DFT results

Within r²SCAN, a palladium-for-aluminum substitution (PdAl) in InAl7N8 [Cm] (ordered alloy, Wyckoff position 2a, coordinated by 4 N at an average distance of 1.91 Å) is found to have a dNN(Pd–N) at q = -1 of 2.16 Å, a palladium displacement from the lattice site in the -1 charge state of 0.06 Å, a dNN(Pd–N) at q = -2 of 2.19 Å, a palladium displacement from the lattice site in the -2 charge state of 0.11 Å, a dNN(Pd–N) at q = -3 of 2.22 Å and a palladium displacement from the lattice site in the -3 charge state of 0.46 Å.